Relaxed structures from a DFT study of P on S's site at the S core of the 30° Shockley partial in ZnS (F-43m)

They can include metastable forms and reference structures, such as a clean host or a free molecule. Learned potentials proposed many of the starting structures, and made any amorphous part.

The defect in the dipole's cell (PS287Zn288, net moment 1 μB), relaxed in r2SCAN:
576
Lattice="20.4859 -18.6917 0.9476 19.2474 18.6917 -1.1336 0 0 15.2456" pbc="T T T"
Zn 12.669 9.678 -0.465
Zn 25.901 9.766 -0.526
S 12.694 12.042 -0.466
S 25.896 12.077 -0.486
S 21.555 5.837 -0.367
Zn 17.095 6.57 -0.363
Zn 23.73 6.641 -0.425
S 17.099 8.919 -0.402
S 23.714 8.961 -0.444
Zn 19.296 9.706 -0.396
S 19.319 12.045 -0.378
Zn 14.913 12.796 -0.392
Zn 21.52 12.845 -0.405
Zn 21.613 3.51 -0.281
S 21.564 15.178 -0.341
Zn 17.186 15.934 -0.305
S 17.443 -0.402 -0.058
S 24.026 -0.396 -0.075
Zn 19.602 0.39 -0.087
Zn 26.152 0.446 -0.105
Zn 12.976 0.365 -0.011
S 22.008 -3.497 0.095
Zn 17.556 -2.723 0.106
Zn 24.198 -2.734 0.115
S 15.39 -3.533 0.187
S 28.752 -3.437 0.218
Zn 15.446 -5.842 0.259
Zn 28.738 -5.825 0.304
S 13.261 -6.643 0.387
Zn 30.992 -2.778 0.537
Zn 11.03 -2.746 0.458
Zn 8.854 -5.845 0.559
S 8.839 -3.543 0.635
S 35.447 -3.545 0.623
Zn 4.525 -2.703 0.741
S 11.05 -0.523 0.755
S 4.624 -0.369 0.846
S 31.181 -0.398 0.806
S 37.78 -0.415 0.754
Zn 9.02 0.427 0.813
Zn 35.612 0.38 0.8
Zn 2.45 0.411 0.908
S 35.749 2.708 0.982
S 9.272 2.738 1.135
Zn 4.83 3.524 1.074
Zn 31.471 3.602 1.112
S 31.448 5.895 1.182
Zn 7.119 6.615 1.226
Zn 29.255 0.629 1.314
S 29.256 2.874 1.346
S 11.545 5.772 1.379
Zn 27.02 6.689 1.355
S 13.775 8.907 1.444
S 27.012 8.991 1.368
Zn 24.812 12.873 1.431
Zn 11.592 3.332 1.491
S 18.244 5.825 1.544
S 24.854 5.861 1.478
Zn 13.751 6.532 1.497
Zn 20.427 6.609 1.537
S 20.415 8.943 1.507
Zn 15.98 9.677 1.501
Zn 22.605 9.741 1.468
S 16.011 12.03 1.513
S 22.614 12.067 1.494
Zn 18.219 12.814 1.531
S 16.134 2.708 1.595
S 22.739 2.723 1.635
Zn 18.297 3.486 1.626
Zn 24.885 3.547 1.555
S 18.269 15.156 1.594
Zn 20.481 15.961 1.573
S 20.736 -0.396 1.831
S 27.325 -0.38 1.829
Zn 16.317 0.385 1.847
Zn 22.894 0.4 1.813
S 14.202 -0.455 1.905
S 23.084 -15.944 2.015
S 18.689 -3.507 2.014
S 25.358 -3.481 2.039
Zn 20.868 -2.724 1.989
Zn 18.711 -15.176 2.056
S 18.765 -12.846 2.128
S 25.374 -12.822 2.102
Zn 20.973 -12.051 2.096
S 20.988 -9.716 2.121
Zn 23.194 -8.939 2.121
S 23.186 -6.595 2.091
Zn 18.746 -5.831 2.097
Zn 25.39 -5.837 2.125
Zn 14.281 -2.742 2.106
Zn 27.565 -2.749 2.086
Zn 14.414 -12.045 2.213
S 27.619 -9.715 2.178
Zn 16.59 -8.943 2.173
S 16.561 -6.627 2.16
S 29.85 -6.599 2.226
S 14.395 -9.739 2.254
Zn 29.841 -8.976 2.274
Zn 12.165 -5.888 2.32
S 12.131 -3.602 2.341
Zn 9.97 -8.94 2.396
S 9.954 -6.639 2.448
Zn 32.077 -5.885 2.384
S 32.115 -3.518 2.445
Zn 34.357 -2.775 2.532
S 5.59 -3.498 2.636
Zn 7.806 -2.696 2.561
S 7.871 -0.374 2.704
S 34.487 -0.425 2.694
Zn 32.357 0.425 2.734
Zn 38.89 0.391 2.666
S 1.332 -0.391 2.802
Zn 5.72 0.422 2.776
Zn 34.7 3.52 2.897
S 32.484 2.734 3.001
S 5.916 2.756 2.981
Zn 8.185 3.481 3.053
S 8.214 5.842 3.136
Zn 30.35 6.673 3.105
S 28.142 5.925 3.249
S 10.453 8.93 3.242
Zn 28.118 3.64 3.265
Zn 10.462 6.544 3.279
Zn 12.669 9.675 3.343
Zn 25.898 9.759 3.285
S 12.693 12.04 3.346
S 25.891 12.068 3.326
P 12.72 2.64 3.372
S 14.92 5.813 3.399
S 21.555 5.838 3.445
Zn 17.099 6.582 3.442
Zn 23.73 6.639 3.387
S 17.105 8.93 3.408
S 23.712 8.958 3.368
Zn 19.3 9.711 3.414
S 19.318 12.049 3.433
Zn 14.912 12.795 3.418
Zn 21.519 12.845 3.406
S 19.446 2.72 3.549
S 26.009 2.749 3.466
Zn 14.858 3.422 3.463
Zn 21.611 3.511 3.532
S 21.557 15.177 3.471
Zn 17.184 15.934 3.506
S 24.026 -0.397 3.737
Zn 12.983 0.402 3.749
Zn 19.619 0.396 3.727
Zn 26.152 0.445 3.706
S 17.468 -0.402 3.756
Zn 21.998 -15.165 3.925
S 22.007 -3.497 3.906
Zn 17.567 -2.721 3.917
Zn 24.197 -2.734 3.925
S 19.782 -15.965 3.955
S 22.063 -12.828 3.997
Zn 17.685 -12.055 4.041
Zn 24.281 -12.051 4.008
S 24.302 -9.704 4.029
Zn 19.884 -8.94 4.028
S 19.864 -6.609 4.005
S 26.524 -6.582 4.041
Zn 22.058 -5.834 3.99
S 15.408 -3.54 4.007
S 28.751 -3.437 4.029
S 15.481 -12.854 4.109
S 17.685 -9.731 4.074
Zn 26.519 -8.945 4.078
Zn 15.454 -5.848 4.075
Zn 28.738 -5.826 4.115
Zn 13.296 -8.98 4.176
S 13.281 -6.682 4.199
S 11.081 -9.719 4.287
Zn 11.041 -2.844 4.267
Zn 30.992 -2.778 4.349
Zn 8.849 -5.864 4.369
S 8.828 -3.563 4.447
S 35.446 -3.546 4.435
Zn 4.517 -2.705 4.554
S 11.023 -0.593 4.551
S 31.182 -0.399 4.618
S 37.778 -0.414 4.563
Zn 35.611 0.38 4.611
S 4.591 -0.372 4.662
Zn 2.425 0.414 4.719
Zn 8.97 0.399 4.65
S 35.747 2.709 4.794
Zn 4.825 3.526 4.888
Zn 31.471 3.599 4.924
S 9.259 2.709 4.981
S 31.448 5.892 4.996
Zn 7.12 6.609 5.037
Zn 29.256 0.628 5.127
S 29.256 2.872 5.159
Zn 11.59 3.369 5.187
S 11.539 5.786 5.224
Zn 27.02 6.687 5.167
S 27.011 8.989 5.18
Zn 24.809 12.867 5.242
S 24.853 5.86 5.29
Zn 13.754 6.53 5.278
Zn 20.426 6.609 5.349
S 13.774 8.905 5.257
S 20.414 8.942 5.319
Zn 15.978 9.676 5.308
Zn 22.604 9.738 5.28
S 16.009 12.029 5.325
S 22.611 12.064 5.305
Zn 18.217 12.813 5.342
S 16.133 2.709 5.407
S 22.739 2.723 5.447
Zn 18.297 3.486 5.443
Zn 24.885 3.547 5.367
S 18.244 5.826 5.355
S 18.265 15.155 5.406
Zn 20.477 15.96 5.385
S 20.741 -0.395 5.649
S 27.325 -0.38 5.641
Zn 16.336 0.393 5.64
Zn 22.898 0.401 5.628
S 14.213 -0.441 5.693
S 23.078 -15.942 5.828
S 18.695 -3.507 5.831
S 25.357 -3.481 5.85
Zn 20.872 -2.724 5.802
Zn 18.709 -15.175 5.867
S 18.764 -12.845 5.94
S 25.371 -12.821 5.915
Zn 20.972 -12.051 5.906
S 20.987 -9.715 5.932
Zn 23.193 -8.938 5.931
S 23.185 -6.595 5.902
Zn 18.749 -5.831 5.911
Zn 25.389 -5.836 5.935
Zn 14.295 -2.737 5.913
Zn 27.565 -2.749 5.897
Zn 14.415 -12.051 6.028
S 27.619 -9.72 5.992
Zn 16.591 -8.944 5.988
S 16.565 -6.627 5.98
S 29.849 -6.601 6.037
S 14.398 -9.745 6.076
Zn 29.84 -8.978 6.081
Zn 12.179 -5.933 6.12
S 12.168 -3.654 6.129
Zn 9.97 -8.946 6.208
Zn 32.077 -5.886 6.194
S 9.957 -6.645 6.258
S 32.114 -3.519 6.257
Zn 34.357 -2.776 6.343
S 5.581 -3.506 6.447
Zn 7.792 -2.702 6.371
S 7.814 -0.384 6.522
S 34.488 -0.425 6.507
Zn 32.358 0.425 6.546
Zn 38.881 0.391 6.479
S 1.321 -0.392 6.617
Zn 5.68 0.423 6.587
Zn 34.7 3.52 6.711
S 32.485 2.734 6.814
S 5.903 2.755 6.802
Zn 8.169 3.469 6.874
Zn 30.35 6.674 6.917
S 8.206 5.831 6.956
Zn 28.119 3.641 7.077
S 28.143 5.926 7.062
Zn 10.441 6.564 7.098
S 10.448 8.938 7.06
Zn 25.902 9.764 7.096
S 25.898 12.075 7.135
S 12.761 2.666 7.22
S 14.902 5.8 7.208
Zn 17.098 6.573 7.248
Zn 23.731 6.64 7.199
S 17.097 8.92 7.219
S 23.715 8.96 7.18
Zn 12.668 9.675 7.152
Zn 19.295 9.705 7.225
S 12.692 12.04 7.158
S 19.315 12.043 7.245
Zn 14.911 12.795 7.23
Zn 21.516 12.842 7.218
S 26.009 2.75 7.279
Zn 14.952 3.445 7.274
Zn 21.614 3.511 7.345
S 21.556 5.838 7.257
S 21.553 15.174 7.282
Zn 17.183 15.933 7.319
S 19.449 2.718 7.365
Zn 19.616 0.394 7.541
Zn 26.153 0.445 7.52
S 11.005 -0.574 7.625
S 17.459 -0.4 7.569
S 24.027 -0.396 7.552
Zn 13.085 0.365 7.559
Zn 21.992 -15.163 7.737
S 22.008 -3.497 7.721
Zn 17.572 -2.721 7.731
Zn 24.198 -2.734 7.738
S 19.778 -15.965 7.766
S 22.06 -12.826 7.808
Zn 24.277 -12.049 7.818
S 24.301 -9.702 7.839
Zn 19.884 -8.94 7.84
S 19.865 -6.609 7.819
Zn 22.059 -5.834 7.803
S 15.408 -3.529 7.825
S 28.751 -3.437 7.84
S 15.481 -12.853 7.926
Zn 17.685 -12.055 7.854
S 17.685 -9.73 7.889
Zn 26.517 -8.943 7.887
S 26.524 -6.582 7.851
Zn 15.453 -5.842 7.89
Zn 28.737 -5.825 7.924
Zn 13.297 -8.976 7.996
S 13.281 -6.677 8.023
Zn 11.06 -2.814 8.023
S 11.082 -9.717 8.1
Zn 8.857 -5.848 8.176
S 35.445 -3.546 8.247
Zn 30.992 -2.778 8.16
S 8.846 -3.544 8.251
Zn 4.513 -2.709 8.364
S 31.182 -0.399 8.43
S 37.778 -0.415 8.379
Zn 9.061 0.356 8.446
Zn 35.61 0.379 8.425
S 4.574 -0.376 8.477
Zn 2.413 0.415 8.535
S 35.747 2.708 8.607
Zn 4.814 3.531 8.704
Zn 31.472 3.603 8.737
S 9.314 2.688 8.782
S 31.449 5.896 8.808
Zn 7.11 6.614 8.849
Zn 29.257 0.63 8.939
S 29.257 2.875 8.971
S 11.551 5.767 9.021
Zn 27.021 6.692 8.978
S 27.014 8.994 8.992
Zn 11.581 3.381 9.059
S 24.854 5.862 9.102
Zn 13.762 6.539 9.1
S 13.773 8.904 9.068
S 20.412 8.94 9.13
Zn 15.98 9.676 9.121
Zn 22.604 9.738 9.09
S 16.009 12.027 9.136
S 22.613 12.065 9.115
Zn 24.812 12.87 9.051
S 16.12 2.708 9.223
Zn 24.886 3.548 9.18
S 18.238 5.823 9.166
Zn 20.425 6.607 9.159
Zn 18.217 12.812 9.154
S 18.266 15.154 9.219
Zn 20.478 15.959 9.199
S 22.739 2.723 9.261
Zn 18.299 3.486 9.251
Zn 22.894 0.4 9.441
S 14.173 -0.412 9.516
S 20.735 -0.396 9.465
S 27.327 -0.379 9.453
Zn 16.324 0.382 9.451
S 23.071 -15.942 9.642
S 18.692 -3.504 9.647
Zn 20.872 -2.725 9.616
Zn 18.708 -15.176 9.679
S 25.365 -12.818 9.727
Zn 20.971 -12.051 9.719
S 20.988 -9.715 9.744
Zn 23.193 -8.938 9.742
S 23.187 -6.594 9.713
Zn 18.749 -5.83 9.725
Zn 25.389 -5.835 9.746
S 25.358 -3.48 9.662
Zn 14.278 -2.726 9.715
Zn 27.566 -2.747 9.708
S 18.764 -12.846 9.752
Zn 14.415 -12.043 9.844
S 27.615 -9.717 9.802
Zn 16.59 -8.938 9.801
S 16.562 -6.62 9.796
S 29.847 -6.597 9.85
S 14.396 -9.735 9.897
Zn 29.833 -8.97 9.897
Zn 12.167 -5.878 9.922
S 12.137 -3.588 9.922
Zn 9.972 -8.934 10.018
Zn 32.077 -5.885 10.006
S 9.957 -6.631 10.068
S 32.114 -3.519 10.069
Zn 34.357 -2.776 10.156
Zn 7.801 -2.692 10.176
S 5.589 -3.502 10.253
S 7.847 -0.375 10.301
S 34.487 -0.426 10.32
Zn 38.885 0.39 10.295
S 1.325 -0.393 10.438
Zn 5.706 0.421 10.372
Zn 32.358 0.426 10.358
Zn 34.7 3.521 10.523
S 32.485 2.736 10.625
S 5.922 2.755 10.6
Zn 8.188 3.468 10.671
Zn 30.352 6.684 10.728
S 8.21 5.831 10.755
Zn 28.12 3.645 10.888
S 28.145 5.931 10.873
Zn 10.444 6.558 10.906
S 10.45 8.931 10.865
Zn 25.9 9.766 10.907
S 25.897 12.077 10.946
S 12.762 2.68 11.011
S 14.905 5.807 11.025
Zn 23.728 6.64 11.01
S 17.099 8.922 11.031
S 23.714 8.96 10.991
Zn 12.668 9.675 10.967
Zn 19.298 9.707 11.037
S 12.692 12.038 10.969
Zn 14.912 12.794 11.042
Zn 21.52 12.844 11.029
S 26.012 2.751 11.09
Zn 14.957 3.458 11.104
S 21.552 5.836 11.068
Zn 17.104 6.577 11.066
S 19.318 12.045 11.056
S 21.562 15.177 11.093
Zn 17.184 15.932 11.131
S 19.439 2.716 11.174
Zn 21.608 3.509 11.156
Zn 26.153 0.447 11.33
S 10.962 -0.536 11.422
S 17.434 -0.397 11.385
S 24.028 -0.396 11.362
Zn 13.017 0.364 11.407
Zn 19.599 0.39 11.353
S 22.01 -3.498 11.532
Zn 17.559 -2.721 11.544
Zn 24.2 -2.734 11.55
S 19.777 -15.967 11.579
Zn 21.99 -15.164 11.552
S 22.058 -12.827 11.621
Zn 24.273 -12.046 11.633
S 19.867 -6.61 11.63
Zn 22.061 -5.835 11.614
S 15.386 -3.511 11.634
S 15.482 -12.852 11.737
Zn 17.686 -12.055 11.666
S 17.688 -9.731 11.698
S 24.299 -9.7 11.652
Zn 19.886 -8.94 11.652
Zn 26.513 -8.939 11.698
S 26.523 -6.578 11.663
Zn 15.444 -5.827 11.701
Zn 28.736 -5.821 11.737
S 28.751 -3.434 11.652
Zn 13.289 -8.942 11.807
S 13.262 -6.635 11.834
Zn 11.034 -2.741 11.848
S 11.082 -9.706 11.911
Zn 8.854 -5.842 11.987
Zn 30.992 -2.777 11.971
S 8.841 -3.541 12.061
S 35.446 -3.547 12.059
Zn 4.524 -2.705 12.173
S 31.182 -0.398 12.241
S 37.779 -0.416 12.193
Zn 35.611 0.379 12.237
S 4.612 -0.371 12.285
Zn 2.442 0.412 12.346
Zn 9.081 0.386 12.257
S 35.748 2.707 12.418
Zn 4.825 3.528 12.505
Zn 31.472 3.605 12.547
S 9.304 2.715 12.592
S 31.449 5.898 12.618
Zn 29.257 0.632 12.749
Zn 7.112 6.619 12.652
S 29.257 2.876 12.781
S 11.551 5.779 12.827
Zn 27.021 6.694 12.789
S 27.015 8.997 12.803
Zn 11.57 3.395 12.864
S 24.855 5.863 12.912
Zn 13.764 6.541 12.925
S 13.775 8.906 12.881
S 20.413 8.94 12.942
Zn 15.982 9.677 12.935
Zn 22.604 9.74 12.902
S 16.011 12.028 12.948
S 22.615 12.067 12.927
Zn 24.814 12.874 12.864
S 16.112 2.707 13.037
Zn 24.886 3.549 12.989
S 18.237 5.822 12.98
Zn 20.424 6.607 12.972
Zn 18.22 12.813 12.965
S 18.271 15.155 13.029
Zn 20.484 15.96 13.008
S 22.74 2.722 13.068
Zn 18.293 3.484 13.068
Zn 22.892 0.399 13.249
S 14.137 -0.406 13.347
S 20.733 -0.398 13.268
S 27.327 -0.378 13.264
Zn 16.297 0.381 13.281
S 23.081 -15.943 13.448
Zn 20.868 -2.726 13.425
Zn 18.709 -15.176 13.492
S 25.369 -12.819 13.534
Zn 20.972 -12.051 13.532
S 23.187 -6.595 13.526
Zn 18.747 -5.831 13.533
S 18.688 -3.506 13.452
S 25.359 -3.48 13.474
Zn 14.262 -2.718 13.541
Zn 27.566 -2.747 13.521
S 18.765 -12.846 13.564
S 20.989 -9.716 13.556
S 27.616 -9.713 13.609
Zn 16.59 -8.94 13.608
Zn 23.193 -8.938 13.556
S 16.561 -6.623 13.596
Zn 25.39 -5.835 13.559
Zn 14.413 -12.037 13.651
S 14.394 -9.729 13.697
Zn 29.836 -8.971 13.705
S 29.848 -6.597 13.658
Zn 12.151 -5.838 13.747
Zn 9.972 -8.928 13.83
Zn 32.077 -5.885 13.817
S 12.101 -3.537 13.757
S 9.953 -6.624 13.881
S 32.114 -3.518 13.879
Zn 34.357 -2.775 13.967
Zn 7.81 -2.701 13.99
S 5.594 -3.497 14.067
S 7.903 -0.377 14.118
S 34.487 -0.425 14.13
Zn 38.894 0.39 14.104
S 1.336 -0.392 14.244
Zn 5.744 0.42 14.19
Zn 32.357 0.427 14.169
Zn 34.7 3.521 14.332
S 32.485 2.736 14.436
S 5.92 2.756 14.406
Zn 8.174 3.499 14.481
Zn 30.351 6.681 14.538
S 8.209 5.855 14.561
Zn 28.119 3.643 14.699
S 28.144 5.929 14.683
Zn 10.45 6.565 14.726
S 10.451 8.941 14.672
S 12.733 2.673 14.788
S 14.9 5.796 14.841
S 26.01 2.751 14.9
Zn 14.932 3.438 14.931
S 19.448 2.716 14.98
S 19.783 -15.966 15.389
Zn 21.999 -15.166 15.36
S 22.063 -12.828 15.432
Zn 24.28 -12.05 15.444
S 19.865 -6.61 15.439
Zn 22.059 -5.834 15.425
S 15.482 -12.853 15.543
Zn 17.686 -12.055 15.476
S 17.687 -9.731 15.507
S 24.303 -9.703 15.463
Zn 19.885 -8.94 15.463
Zn 26.518 -8.943 15.511
S 26.524 -6.581 15.475
Zn 13.288 -8.947 15.61
S 11.081 -9.71 15.721
